Relaxed structures from a DFT study of these cases:
- an O vacancy with added 2 H near the interface of GeO2 on Ge(001)
- an O vacancy near the interface of GeO2 on Ge(001)

They can include metastable forms and reference structures, such as a clean host or a free molecule. Learned potentials proposed many of the starting structures, and made any amorphous part.

A periodic cell (Ge124H8O62), relaxed in r2SCAN:
194
Lattice="11.3532 0 0 0 11.3532 0 0.4811 -0.3806 28.5721" pbc="T T T"
O 4.969 4.849 0.089
H 4.329 9.268 0.061
O 5.923 0.36 0.523
O 3.135 2.825 0.814
O 8.554 8.266 0.771
H 11.107 5.429 0.993
Ge 7.222 1.32 1.274
Ge 2.042 7.431 1.303
Ge 9.754 9.485 1.301
Ge 1.937 1.663 1.453
Ge 4.264 4.029 1.492
Ge 10.145 4.368 1.526
Ge 3.844 9.183 1.49
Ge 7.398 7.136 1.564
Ge 0.178 8.388 2.639
Ge 3.017 11.184 2.707
Ge 8.611 11.193 2.66
Ge 0.151 2.77 2.76
Ge 5.894 2.752 2.776
Ge 2.941 5.627 2.755
Ge 5.716 8.36 2.841
Ge 8.674 5.616 2.972
Ge 4.463 1.256 4.146
Ge 10.058 1.272 4.098
Ge 1.493 9.872 4.143
Ge 1.529 4.207 4.197
Ge 10.165 7.046 4.234
Ge 7.17 9.861 4.161
Ge 7.226 4.154 4.269
Ge 4.388 6.911 4.273
Ge 2.997 2.726 5.53
Ge 8.675 2.699 5.587
Ge 2.938 8.421 5.573
Ge 8.651 8.46 5.564
Ge 5.827 11.256 5.648
Ge 11.446 11.254 5.59
Ge 5.796 5.529 5.692
Ge 0.156 5.594 5.668
Ge 1.546 1.332 6.967
Ge 7.254 1.317 7.049
Ge 10.065 4.145 7.023
Ge 7.246 7.015 6.999
Ge 4.372 9.826 7.011
Ge 10.04 9.85 7.043
Ge 4.371 4.105 7.061
Ge 1.569 7.011 7.063
Ge 2.949 -0.091 8.401
Ge 0.145 2.736 8.427
Ge 8.641 5.585 8.418
Ge 5.81 8.41 8.425
Ge 8.645 -0.093 8.485
Ge 5.816 2.715 8.465
Ge 2.976 5.568 8.47
Ge 11.47 8.418 8.451
Ge 7.226 4.183 9.849
Ge 1.557 9.842 9.845
Ge 4.359 1.304 9.853
Ge 10.088 1.331 9.877
Ge 1.541 4.145 9.877
Ge 4.41 6.996 9.874
Ge 10.047 6.986 9.866
Ge 7.208 9.825 9.876
Ge 5.738 -0.134 11.267
Ge 11.509 -0.109 11.276
Ge 2.967 2.728 11.298
Ge 8.666 2.793 11.255
Ge 5.804 5.565 11.298
Ge 11.475 5.573 11.279
Ge 2.984 8.437 11.273
Ge 8.632 8.407 11.295
Ge 7.157 1.37 12.556
Ge 1.58 1.27 12.727
Ge 4.354 4.178 12.731
Ge 10.082 4.174 12.737
Ge 1.555 7.011 12.664
Ge 7.199 6.991 12.721
Ge 10.094 9.827 12.688
Ge 4.351 9.836 12.782
Ge 8.585 -0.029 13.902
Ge 5.767 2.698 14.075
Ge 11.532 2.702 14.105
Ge 2.925 5.622 14.143
Ge 8.659 5.626 14.133
Ge 11.55 8.408 14.136
Ge 5.756 8.379 14.174
Ge 2.94 -0.119 14.275
Ge 10.018 1.26 15.385
Ge 7.196 4.138 15.413
Ge 7.28 9.878 15.353
Ge 4.437 1.293 15.637
Ge 1.565 4.134 15.554
Ge 10.132 7.012 15.569
Ge 4.275 7.026 15.679
Ge 1.537 9.77 15.761
Ge 8.837 2.916 16.731
Ge 9.118 8.965 16.654
Ge 5.675 5.393 16.801
Ge 10.877 10.803 16.755
Ge 5.962 -0.156 16.873
Ge 11.26 5.3 16.911
Ge 3.293 3.056 16.972
O 9.893 4.226 17.236
Ge 2.945 8.409 17.382
O 4.551 4.189 17.48
H 6.851 0.708 17.767
H 6.407 5.998 17.997
O 8.303 8.687 18.228
O 10.947 0.313 18.328
O 8.307 2.302 18.315
H 0.42 5.624 18.297
Ge 4.644 9.928 18.472
O 2.582 2.701 18.561
O 2.001 7.405 18.601
O 3.817 -0.035 19.229
O 10.539 7.542 19.519
H 5.44 6.914 19.588
O 1.081 9.71 19.625
Ge 8.457 3.121 19.843
Ge 0.871 7.99 19.832
Ge 9.101 8.552 19.775
O 7.12 4.285 19.878
O 5.633 9.408 19.85
Ge 11.161 10.888 19.87
O 10.065 3.768 20.024
Ge 2.919 3.206 20.2
O 4.228 4.386 20.352
O 9.687 10.086 20.396
Ge 6.111 7.848 20.58
O 1.49 4.014 20.792
O 7.867 7.895 20.808
Ge 4.092 0.341 20.907
O 0.409 0.712 20.98
O 8.227 1.939 21.113
Ge 5.824 4.476 21.056
O 3.207 1.808 21.206
O 5.79 0.596 21.278
Ge 11.196 3.88 21.354
O 1.231 7.581 21.496
O 6.088 6.068 21.75
O 3.538 10.345 21.878
Ge 6.786 1.775 22.083
O 10.855 5.397 22.108
O 6.01 3.318 22.331
O 5.582 8.3 22.324
O 10.854 2.706 22.593
Ge 11.415 1.058 22.659
Ge 0.387 6.723 22.79
Ge 4.444 9.491 23.095
O 10.234 -0.076 23.217
Ge 6.111 6.761 23.483
O 10.386 7.54 23.581
O 1.467 0.965 23.693
O 7.265 1.318 23.677
O 3.532 2.924 23.763
O 7.761 6.127 23.768
O 4.547 5.985 23.935
O 1.645 6.284 23.931
O 3.265 8.586 23.983
H 3.91 3.727 24.146
O 5.188 10.703 24.089
Ge 3.171 6.923 24.534
Ge 6.724 -0.035 24.617
Ge 2.194 2.25 24.639
Ge 9.245 6.64 24.6
O 8.072 10.209 24.613
O 6.072 8.031 24.771
O 1.017 3.503 24.896
Ge 9.661 10.972 24.853
O 10.16 5.255 25.147
O 10.62 9.686 25.512
H 9.611 0.87 25.709
Ge 11.312 4.289 26.02
O 8.694 7.59 25.977
O 2.828 1.503 26.082
O 6.484 0.592 26.232
O 3.097 6.816 26.279
Ge 6.983 7.885 26.254
O 1.763 10.113 26.552
O 10.418 3.004 26.822
Ge 11.562 9.4 26.926
O 6.307 6.479 27.046
O 11.794 7.68 27.043
Ge 2.649 0.139 27.128
O 0.988 5.057 27.222
O 6.698 9.291 27.248
Ge 1.787 6.618 27.458
O 4.206 10.823 27.531
Ge 5.946 10.861 27.485
O 8.093 4.327 27.623
Ge 9.341 3.222 28.203
Ge 6.9 5.427 28.32
O 10.771 9.942 28.396
O 1.736 0.638 28.532
O 8.597 1.641 28.484

A periodic cell (Ge124H8O62, charge +2), relaxed in r2SCAN:
194
Lattice="11.3532 0 0 0 11.3532 0 0.4811 -0.3806 28.5721" pbc="T T T"
O 4.998 4.828 0.101
H 4.332 9.298 0.059
O 5.758 0.601 0.594
O 3.156 2.822 0.819
O 8.571 8.227 0.778
H 11.14 5.422 1.01
Ge 7.201 1.377 1.313
Ge 2.026 7.442 1.293
Ge 9.755 9.47 1.304
Ge 1.966 1.649 1.444
Ge 4.274 4.026 1.506
Ge 10.177 4.356 1.526
Ge 3.859 9.171 1.489
Ge 7.448 7.11 1.653
Ge 8.593 11.185 2.639
Ge 2.937 5.629 2.742
Ge 0.185 8.396 2.656
Ge 3.049 11.177 2.707
Ge 0.173 2.745 2.752
Ge 5.909 2.792 2.832
Ge 5.732 8.351 2.854
Ge 8.74 5.594 3.02
Ge 10.064 1.253 4.08
Ge 1.519 9.874 4.146
Ge 4.489 1.25 4.154
Ge 1.548 4.19 4.189
Ge 7.185 9.853 4.166
Ge 7.26 4.167 4.311
Ge 4.394 6.899 4.271
Ge 10.214 7.039 4.263
Ge 3.018 2.714 5.526
Ge 8.704 2.68 5.591
Ge 2.956 8.412 5.571
Ge 8.675 8.448 5.564
Ge 0.107 11.247 5.583
Ge 5.811 5.535 5.706
Ge 0.197 5.573 5.68
Ge 5.851 11.246 5.654
Ge 1.566 1.319 6.961
Ge 7.286 1.298 7.048
Ge 10.1 4.123 7.022
Ge 7.273 7.014 7.006
Ge 4.397 9.808 7.008
Ge 10.068 9.833 7.038
Ge 4.399 4.085 7.058
Ge 1.607 6.992 7.066
Ge 2.971 -0.11 8.388
Ge 0.177 2.716 8.429
Ge 8.669 5.563 8.405
Ge 0.146 8.396 8.441
Ge 5.835 8.402 8.43
Ge 8.677 -0.111 8.48
Ge 5.847 2.692 8.457
Ge 3.013 5.546 8.464
Ge 4.39 1.275 9.838
Ge 7.265 4.153 9.833
Ge 1.587 9.817 9.831
Ge 10.126 1.3 9.873
Ge 1.583 4.122 9.87
Ge 4.449 6.965 9.867
Ge 10.078 6.961 9.853
Ge 7.24 9.816 9.874
Ge 8.707 2.767 11.24
Ge 3.02 8.408 11.248
Ge 5.765 -0.15 11.27
Ge 0.189 -0.147 11.271
Ge 3.003 2.691 11.284
Ge 5.849 5.53 11.281
Ge 11.513 5.546 11.262
Ge 8.663 8.386 11.276
Ge 7.211 1.348 12.552
Ge 1.587 6.998 12.64
Ge 1.624 1.229 12.713
Ge 4.412 4.128 12.709
Ge 10.136 4.134 12.718
Ge 7.239 6.957 12.695
Ge 10.125 9.786 12.678
Ge 4.384 9.791 12.763
Ge 8.614 -0.074 13.893
Ge 5.799 2.651 14.097
Ge 11.583 2.662 14.09
Ge 2.957 5.557 14.087
Ge 8.737 5.626 14.09
Ge 11.573 8.365 14.131
Ge 5.808 8.342 14.152
Ge 2.973 -0.176 14.253
Ge 7.328 9.821 15.349
Ge 10.081 1.192 15.359
Ge 7.352 4.099 15.395
Ge 1.625 4.102 15.531
Ge 4.506 1.18 15.63
Ge 10.183 6.946 15.581
Ge 4.218 7.071 15.649
Ge 1.537 9.747 15.739
Ge 5.574 5.265 16.53
Ge 9.163 8.904 16.641
Ge 8.974 2.853 16.74
Ge 10.887 10.748 16.763
Ge 3.313 2.919 16.907
Ge 11.339 5.249 16.925
Ge 6.015 11.088 16.912
O 4.727 3.991 17.431
O 10.073 4.071 17.355
Ge 2.901 8.416 17.374
H 6.878 0.594 17.831
O 8.378 8.69 18.243
O 10.831 0.239 18.345
O 8.275 2.264 18.296
H 0.538 5.633 18.278
O 2.537 2.467 18.427
Ge 4.659 9.77 18.447
H 6.457 6.632 18.56
O 2.073 7.425 18.661
H 6.182 3.692 18.778
O 3.909 -0.194 19.257
O 10.667 7.519 19.467
O 6.644 3.968 19.602
O 1.105 9.769 19.663
Ge 8.321 3.026 19.837
Ge 9.209 8.461 19.772
O 5.445 8.835 19.751
Ge 6.392 7.377 19.914
Ge 0.956 8.037 19.886
Ge 11.112 10.866 19.906
Ge 2.573 2.994 20.084
O 9.611 4.099 20.194
O 3.822 4.241 20.23
O 1.091 3.816 20.432
O 9.709 9.976 20.487
O 7.957 7.653 20.675
Ge 3.956 0.281 20.93
Ge 5.369 4.538 20.904
O 11.55 0.803 20.956
O 2.896 1.655 21.136
O 5.655 6.225 21.063
O 5.595 0.819 21.245
O 8.018 1.99 21.171
Ge 10.964 3.971 21.344
O 1.272 7.678 21.559
O 3.511 10.268 21.894
Ge 6.551 1.948 22.146
O 10.911 5.517 22.075
O 5.917 3.598 22.233
O 10.658 2.783 22.564
O 5.705 8.465 22.606
Ge 11.28 1.147 22.658
Ge 0.441 6.796 22.848
O 10.113 0.026 23.242
Ge 4.426 9.539 23.195
O 1.367 1.057 23.633
O 10.45 7.617 23.647
O 3.445 2.968 23.684
O 7.721 6.476 23.735
O 6.982 1.57 23.759
Ge 6.141 7.244 23.823
O 1.732 6.278 23.906
O 4.698 6.199 23.974
O 3.234 8.669 24.121
O 5.043 10.909 24.088
H 4.009 3.557 24.2
Ge 2.128 2.292 24.619
Ge 3.207 6.979 24.582
O 7.95 10.398 24.576
Ge 6.579 0.119 24.664
Ge 9.251 6.773 24.651
Ge 9.55 -0.247 24.892
O 0.947 3.548 24.862
O 10.07 5.287 25.085
O 6.053 8.312 25.217
O 10.466 9.796 25.56
H 9.523 1.014 25.729
O 2.821 1.554 26.036
Ge 11.236 4.335 25.99
O 8.748 7.66 26.082
O 6.433 0.686 26.305
O 3.115 6.736 26.307
O 1.683 10.24 26.431
Ge 7.103 8.042 26.584
O 10.371 3.031 26.788
O 0.479 7.748 26.867
Ge 11.534 9.465 26.878
Ge 2.658 0.169 27.078
O 0.882 5.119 27.201
O 6.382 6.622 27.286
Ge 1.743 6.651 27.434
O 4.198 10.763 27.426
O 6.932 9.489 27.548
O 8.114 4.367 27.641
Ge 5.931 10.952 27.574
Ge 9.342 3.235 28.21
Ge 6.939 5.414 28.439
O 10.826 9.915 28.417
O 1.78 0.641 28.511
O 8.588 1.661 28.509

A periodic cell (Ge124H8O62), relaxed in r2SCAN:
194
Lattice="11.3532 0 0 0 11.3532 0 0.4811 -0.3806 28.5721" pbc="T T T"
O 4.962 4.816 0.1
H 4.271 9.332 0.053
O 5.744 0.59 0.531
O 3.126 2.793 0.818
O 8.558 8.2 0.767
H 11.123 5.397 1.007
Ge 7.176 1.346 1.293
Ge 2.004 7.424 1.29
Ge 9.736 9.446 1.31
Ge 1.953 1.611 1.466
Ge 4.243 4 1.505
Ge 10.154 4.337 1.528
Ge 3.828 9.161 1.49
Ge 7.424 7.09 1.642
Ge 8.555 11.152 2.638
Ge 0.139 2.711 2.749
Ge 2.903 5.6 2.741
Ge 0.157 8.364 2.662
Ge 3.021 11.147 2.741
Ge 5.878 2.753 2.82
Ge 5.7 8.324 2.846
Ge 8.704 5.567 3.018
Ge 10.026 1.22 4.081
Ge 4.463 1.22 4.17
Ge 1.511 4.155 4.191
Ge 1.483 9.836 4.16
Ge 7.15 9.819 4.172
Ge 7.225 4.128 4.304
Ge 4.361 6.869 4.267
Ge 10.179 7.006 4.269
Ge 2.978 2.677 5.535
Ge 8.663 2.642 5.596
Ge 2.92 8.371 5.582
Ge 8.635 8.409 5.574
Ge 11.416 11.208 5.589
Ge 0.155 5.532 5.687
Ge 5.773 5.494 5.7
Ge 5.815 11.206 5.668
Ge 1.524 1.277 6.969
Ge 10.053 4.084 7.032
Ge 7.229 6.964 7.01
Ge 4.357 9.767 7.022
Ge 10.026 9.795 7.048
Ge 7.245 1.26 7.062
Ge 4.358 4.046 7.06
Ge 1.565 6.949 7.075
Ge 11.479 2.671 8.437
Ge 8.62 5.519 8.423
Ge 5.79 8.345 8.438
Ge 2.926 11.199 8.403
Ge 5.796 2.65 8.469
Ge 2.966 5.497 8.475
Ge 11.453 8.351 8.452
Ge 8.629 11.194 8.493
Ge 1.542 9.766 9.847
Ge 4.344 1.228 9.857
Ge 10.068 1.262 9.884
Ge 1.531 4.072 9.879
Ge 7.202 4.114 9.853
Ge 4.397 6.912 9.882
Ge 10.033 6.917 9.87
Ge 7.194 9.752 9.879
Ge 2.953 2.653 11.298
Ge 8.633 2.714 11.257
Ge 5.784 5.481 11.316
Ge 11.464 5.498 11.278
Ge 2.964 8.344 11.271
Ge 8.606 8.325 11.297
Ge 5.722 11.131 11.271
Ge 11.485 11.161 11.273
Ge 7.13 1.284 12.564
Ge 1.564 1.18 12.71
Ge 4.338 4.078 12.75
Ge 10.054 4.102 12.718
Ge 1.548 6.919 12.68
Ge 7.184 6.909 12.733
Ge 10.069 9.742 12.686
Ge 4.352 9.709 12.775
Ge 8.561 -0.118 13.905
Ge 5.747 2.594 14.1
Ge 11.493 2.618 14.06
Ge 8.629 5.528 14.137
Ge 11.511 8.308 14.13
Ge 2.937 5.541 14.169
Ge 5.74 8.258 14.218
Ge 2.921 11.1 14.218
Ge 10 1.187 15.369
Ge 7.104 4.116 15.425
Ge 7.269 9.789 15.371
Ge 1.508 4.045 15.499
Ge 4.39 1.121 15.602
Ge 10.088 6.932 15.583
Ge 1.529 9.662 15.714
Ge 4.35 6.834 15.767
Ge 8.792 2.869 16.661
Ge 9.142 8.936 16.671
Ge 10.915 10.752 16.72
Ge 3.163 2.846 16.866
Ge 11.233 5.212 16.893
Ge 5.932 11.079 16.902
Ge 5.686 5.212 17.116
O 4.517 3.849 17.319
O 9.873 4.129 17.26
Ge 2.943 8.302 17.312
H 6.787 0.642 17.778
O 11.027 0.274 18.296
O 8.268 2.269 18.298
H 0.417 5.548 18.269
O 8.398 8.819 18.308
O 2.4 2.554 18.468
Ge 4.577 9.79 18.474
O 2.028 7.33 18.588
H 6.772 4.719 18.773
H 6.597 6.92 18.788
O 3.869 -0.115 19.25
O 10.619 7.568 19.52
O 1.221 9.697 19.61
O 7.04 4.337 19.722
Ge 8.478 3.108 19.783
Ge 0.961 7.98 19.825
Ge 9.241 8.633 19.831
Ge 11.324 10.899 19.844
O 5.346 9.002 19.894
O 9.983 3.91 20.044
Ge 2.785 3.147 20.052
O 4.068 4.376 20.074
Ge 6.424 7.629 20.114
O 9.87 10.134 20.468
O 1.417 4.012 20.701
Ge 4.067 0.366 20.906
O 0.556 0.75 20.94
Ge 5.573 4.674 20.857
O 7.978 8.036 20.871
O 3.211 1.865 21.152
O 8.117 2.134 21.165
O 5.769 6.354 21.23
O 5.754 0.734 21.264
Ge 11.16 3.929 21.353
O 1.273 7.601 21.507
O 3.518 10.42 21.927
Ge 6.628 1.999 22.078
O 5.916 3.607 22.164
O 10.881 5.43 22.159
O 10.815 2.688 22.517
Ge 11.518 1.091 22.615
O 5.703 8.548 22.595
Ge 0.426 6.768 22.809
O 10.392 -0.085 23.193
Ge 4.428 9.629 23.186
O 1.573 1.086 23.641
O 10.442 7.606 23.619
O 7.015 1.641 23.72
O 7.703 6.475 23.697
O 3.541 3.083 23.825
Ge 6.127 7.265 23.754
O 1.71 6.329 23.919
O 4.674 6.246 23.957
O 3.235 8.731 24.094
O 5.083 10.939 24.139
H 4.035 3.735 24.337
O 8.028 10.465 24.407
Ge 6.651 0.17 24.596
Ge 9.236 6.761 24.609
Ge 3.192 7.041 24.557
Ge 2.2 2.358 24.667
Ge 9.636 -0.228 24.777
O 0.936 3.545 24.858
O 10.036 5.275 25.088
O 6.075 8.313 25.174
H 9.608 1.083 25.537
O 10.386 9.81 25.626
Ge 11.225 4.342 25.978
O 2.797 1.632 26.138
O 8.738 7.624 26.058
O 6.556 0.659 26.271
O 3.107 6.791 26.287
O 1.643 10.298 26.38
Ge 7.093 8.006 26.55
O 10.37 3.039 26.792
O 0.481 7.78 26.862
Ge 11.523 9.494 26.885
Ge 2.671 0.168 27.068
O 0.876 5.143 27.176
O 6.364 6.587 27.253
O 4.227 10.75 27.304
Ge 1.74 6.673 27.417
O 6.921 9.446 27.526
Ge 5.958 10.933 27.504
O 8.073 4.324 27.639
Ge 9.329 3.221 28.208
Ge 6.91 5.393 28.427
O 10.841 9.909 28.446
O 1.814 0.532 28.544
O 8.601 1.635 28.514

A periodic cell (Ge124H8O62, charge +1, net moment 1 μB), relaxed in r2SCAN:
194
Lattice="11.3532 0 0 0 11.3532 0 0.4811 -0.3806 28.5721" pbc="T T T"
O 4.995 4.828 0.099
H 4.329 9.304 0.053
O 5.763 0.594 0.58
O 3.157 2.816 0.815
O 8.573 8.222 0.773
H 11.147 5.412 1.005
Ge 7.202 1.369 1.308
Ge 2.027 7.438 1.288
Ge 9.755 9.469 1.3
Ge 1.97 1.643 1.452
Ge 4.274 4.021 1.504
Ge 10.181 4.35 1.526
Ge 3.86 9.169 1.485
Ge 7.45 7.108 1.653
Ge 8.594 11.18 2.639
Ge 2.938 5.625 2.74
Ge 0.187 8.393 2.652
Ge 3.053 11.172 2.714
Ge 0.175 2.74 2.757
Ge 5.911 2.785 2.827
Ge 5.732 8.348 2.852
Ge 8.742 5.59 3.018
Ge 10.066 1.247 4.082
Ge 1.521 9.867 4.147
Ge 4.494 1.246 4.158
Ge 1.552 4.186 4.193
Ge 7.187 9.847 4.169
Ge 7.263 4.158 4.307
Ge 4.395 6.894 4.268
Ge 10.217 7.035 4.262
Ge 3.023 2.709 5.531
Ge 8.707 2.674 5.593
Ge 2.96 8.406 5.574
Ge 8.678 8.442 5.567
Ge 0.11 11.239 5.585
Ge 5.814 5.527 5.7
Ge 0.2 5.57 5.683
Ge 5.855 11.241 5.659
Ge 1.571 1.312 6.961
Ge 10.103 4.117 7.024
Ge 7.272 7.002 7.002
Ge 4.401 9.801 7.012
Ge 10.072 9.827 7.042
Ge 7.291 1.293 7.055
Ge 4.406 4.08 7.061
Ge 1.611 6.987 7.071
Ge 0.182 2.709 8.43
Ge 8.669 5.556 8.405
Ge 0.15 8.391 8.448
Ge 5.84 8.389 8.429
Ge 2.975 11.238 8.392
Ge 5.854 2.687 8.466
Ge 3.019 5.541 8.47
Ge 8.683 11.235 8.486
Ge 4.394 1.267 9.845
Ge 7.275 4.147 9.846
Ge 1.594 9.813 9.839
Ge 10.134 1.295 9.879
Ge 1.589 4.113 9.872
Ge 4.453 6.96 9.875
Ge 10.076 6.953 9.851
Ge 7.244 9.801 9.871
Ge 0.197 -0.149 11.282
Ge 3.013 2.69 11.293
Ge 8.718 2.755 11.254
Ge 5.853 5.523 11.291
Ge 11.512 5.539 11.255
Ge 3.023 8.404 11.26
Ge 8.666 8.377 11.278
Ge 5.773 11.185 11.265
Ge 7.209 1.327 12.546
Ge 1.583 6.981 12.634
Ge 1.634 1.228 12.724
Ge 4.419 4.122 12.724
Ge 10.152 4.128 12.729
Ge 7.243 6.958 12.702
Ge 10.128 9.778 12.682
Ge 4.395 9.783 12.777
Ge 8.616 -0.085 13.894
Ge 5.836 2.646 14.09
Ge 0.25 2.659 14.117
Ge 2.964 5.574 14.081
Ge 8.732 5.607 14.088
Ge 11.58 8.355 14.129
Ge 5.799 8.32 14.174
Ge 2.99 -0.17 14.265
Ge 10.064 1.201 15.363
Ge 7.289 4.137 15.384
Ge 7.327 9.81 15.356
Ge 1.67 4.111 15.544
Ge 4.528 1.197 15.635
Ge 10.18 6.938 15.573
Ge 4.265 6.97 15.652
Ge 1.555 9.734 15.734
Ge 9.172 8.902 16.646
Ge 8.931 2.894 16.691
Ge 10.901 10.751 16.745
Ge 5.745 5.389 16.784
Ge 3.417 2.982 16.929
Ge 11.345 5.239 16.914
Ge 6.013 11.077 16.924
O 10.095 4.043 17.333
Ge 2.939 8.368 17.326
O 4.811 3.993 17.529
H 6.891 0.574 17.84
O 10.885 0.251 18.329
O 8.247 2.294 18.26
H 0.513 5.633 18.277
O 8.385 8.69 18.252
O 2.601 2.506 18.432
Ge 4.641 9.76 18.457
H 6.466 6.651 18.648
O 2.07 7.404 18.626
H 6.061 3.746 18.778
O 3.874 -0.196 19.255
O 10.658 7.525 19.484
O 6.569 3.959 19.613
O 1.133 9.752 19.654
Ge 8.264 3.051 19.797
Ge 9.212 8.492 19.784
O 5.414 8.868 19.803
Ge 0.966 8.021 19.853
Ge 11.156 10.869 19.882
Ge 6.398 7.424 19.986
Ge 2.581 3.042 20.082
O 9.555 4.122 20.189
O 3.767 4.341 20.32
O 1.048 3.795 20.386
O 9.737 10.013 20.468
O 7.961 7.759 20.747
Ge 3.939 0.296 20.917
Ge 5.354 4.57 20.938
O 11.622 0.781 20.953
O 2.935 1.71 21.139
O 7.99 2.002 21.134
O 5.707 6.24 21.161
O 5.592 0.771 21.269
Ge 10.929 3.961 21.306
O 1.283 7.642 21.529
O 3.469 10.312 21.917
Ge 6.537 1.944 22.124
O 10.9 5.487 22.085
O 5.88 3.579 22.244
O 10.636 2.762 22.522
Ge 11.287 1.14 22.634
O 5.683 8.495 22.602
Ge 0.433 6.784 22.817
O 10.123 0.013 23.219
Ge 4.4 9.564 23.192
O 1.355 1.064 23.64
O 10.443 7.61 23.62
O 6.991 1.56 23.735
O 3.437 2.973 23.706
O 7.703 6.479 23.716
Ge 6.121 7.247 23.791
O 1.711 6.286 23.904
O 4.677 6.206 23.958
O 3.215 8.678 24.115
O 5.029 10.908 24.118
H 4.003 3.559 24.224
Ge 6.581 0.121 24.649
Ge 2.11 2.3 24.623
Ge 9.237 6.776 24.623
Ge 3.189 6.986 24.569
O 7.95 10.394 24.562
O 0.923 3.556 24.847
Ge 9.551 -0.249 24.865
O 10.04 5.289 25.085
O 6.038 8.298 25.201
O 10.468 9.801 25.548
H 9.525 1.016 25.697
Ge 11.218 4.343 25.979
O 2.785 1.573 26.057
O 8.74 7.666 26.055
O 6.45 0.688 26.294
O 3.104 6.739 26.294
O 1.681 10.24 26.433
Ge 7.094 8.036 26.562
O 10.365 3.034 26.782
O 0.472 7.752 26.866
Ge 11.528 9.469 26.872
Ge 2.652 0.171 27.081
O 0.869 5.125 27.188
O 6.386 6.615 27.278
Ge 1.737 6.653 27.427
O 4.201 10.775 27.408
O 6.923 9.482 27.528
O 8.11 4.359 27.645
Ge 5.935 10.954 27.557
Ge 9.344 3.231 28.211
Ge 6.938 5.414 28.438
O 10.813 9.917 28.408
O 1.782 0.624 28.524
O 8.593 1.654 28.506
